Computed values

crystal  system  method  remark  log10 of an upper bound on the rate constant in cm³ molecule⁻¹ s⁻¹ (100 °C, high-pressure limit)  log10 of an upper bound on the rate constant in cm³ molecule⁻¹ s⁻¹ (200 °C, high-pressure limit)  log10 of an upper bound on the rate constant in cm³ molecule⁻¹ s⁻¹ (300 °C, high-pressure limit)  log10 of an upper bound on the rate constant in cm³ molecule⁻¹ s⁻¹ (400 °C, high-pressure limit)
the gas-phase protolysis ScBr3 + PH3 → Sc(PH2)Br2 + HBr  -  collision-limit rate theory on ωB97M-V//ωB97X-D3(BJ)  this method missed its lab check on rates; no saddle was found, and the real rate may be far lower  -30.2  -25.5  -22.4  -20.2
gas-phase ligand exchange MoHCp(CO)3 + Al(CH3)3 → MoH(CH3)(CO)3 + Al(CH3)2Cp  -  collision-limit rate theory on PW6B95-D3(BJ)//ωB97X-D3(BJ)  not checked against measurements; no saddle was found, and the real rate may be far lower  -42.6  -35.2  -30.4  -26.9
bimolecular gas-phase exchange TaH2I3 + BH3 → TaH3I2 + BH2I  -  collision-limit rate theory on r2SCAN-D4//ωB97X-D3(BJ)  not checked against measurements; no saddle was found, and the real rate may be far lower; the pair may be trapped as a complex  -19.3  -16.8  -15.1  -13.9
gas-phase ligand exchange TiH2CpCl + SiH4 → TiH3Cp + SiH3Cl  -  collision-limit rate theory on r2SCAN-D4//ωB97X-D3(BJ)  not checked against measurements; no saddle was found, and the real rate may be far lower; one step's saddle wasn't found in DFT  -27.7  -23.5  -20.8  -18.8
the gas-phase protolysis Zr(NH2)3Cl + NH3 → Zr(NH2)4 + HCl  -  collision-limit rate theory on PBE0-D3(BJ)//ωB97X-D3(BJ)  the same calculation in ωB97M-V missed its lab check on rates; no saddle was found, and the real rate may be far lower  -25.4  -21.9  -19.5  -17.9
gas-phase reaction of Sb(N(CH3)2)3 with HCl to form Sb(N(CH3)2)2Cl and HN(CH3)2  -  collision theory for hard spheres 5 Å across  not checked against measurements; no saddle was found, and the real rate may be far lower  -9.4  -9.4  -9.3  -9.3
gas-phase protolysis Cu(dmap)2 + HCOOH → Cu(HCOO)(dmap) + Hdmap  Hdmap: 1-dimethylamino-2-propanol, dmap: 1-dimethylamino-2-propoxide  collision-limit rate theory on PBE0-D3(BJ)//ωB97X-D3(BJ)  the same calculation in ωB97M-V missed its lab check on rates; no saddle was found, and the real rate may be far lower  -9.5  -9.4  -9.4  -9.3
bimolecular gas-phase exchange CoCl2 + Al(C2H5)3 → Co(C2H5)Cl + Al(C2H5)2Cl  -  collision-limit rate theory on PBE0-D3(BJ)//ωB97X-D3(BJ)  not checked against measurements; no saddle was found, and the real rate may be far lower; one step's saddle wasn't found in DFT; the pair may be trapped as a complex  -9.5  -9.5  -9.5  -9.4
bimolecular gas-phase exchange CoCl2 + AlH(CH3)2 → CoHCl + Al(CH3)2Cl  -  collision-limit rate theory on CCSD(T)//ωB97X-D3(BJ)  not checked against measurements; no saddle was found, and the real rate may be far lower; one step's saddle wasn't found in DFT; the pair may be trapped as a complex  -9.5  -9.4  -9.4  -9.3
bimolecular gas-phase exchange TaH3Br2 + BH3 → TaH4Br + BH2Br  -  collision-limit rate theory on r2SCAN-D4//ωB97X-D3(BJ)  not checked against measurements; no saddle was found, and the real rate may be far lower; the pair may be trapped as a complex  -25.2  -21.6  -19.2  -17.5
the gas-phase ligand exchange Sc(Me-amd)Cp2 + AlH3 → ScH(Me-amd)Cp + AlH2Cp  Me-amd: N,N'-dimethylacetamidinate  collision-limit rate theory on PW6B95-D3(BJ)//ωB97X-D3(BJ)  not checked against measurements; no saddle was found, and the real rate may be far lower; the pair may be trapped as a complex  -23.1  -19.7  -17.5  -16.0
bimolecular gas-phase exchange Mo(CH2CHCH2)4 + AlCl3 → Mo(CH2CHCH2)3Cl + Al(CH2CHCH2)Cl2  -  collision-limit rate theory on PBE0-D3(BJ)//ωB97X-D3(BJ)  not checked against measurements; no saddle was found, and the real rate may be far lower; one step's saddle wasn't found in DFT  -15.3  -13.4  -12.1  -11.3